[HSE06] orthorhombic Zr5Mo in No. 65: volume per atom = 21.9 Å^3/atom
[PET-OMat-S (machine-learned potential)] rhombohedral MgSn4Se5 in No. 166: volume per atom = 26.5 Å^3/atom